{"compound": "interstitial O near the interface of amorphous Al2O3 on β-Ga2O3(-201)", "system": "0.7 Å into the β-Ga2O3 from interface 1, bonded to 3 Ga at charge +1, bonded to 3 Ga at charge -2", "method": "DFT-HSE06", "remark": "one site in one model; a metastable level; the defect moves or rebonds away from this site; its depth differs with its charge; this method missed its lab check; includes rebonding", "vertical level above valence band of β-Ga2O3 (charge -1 to 0) [eV]": 0.75, "energy gained by relaxing the defect in charge state 0 from the geometry of charge state -1 [eV]": 3.13, "ΔQ (0/-1) [amu^½ Å]": 14.9}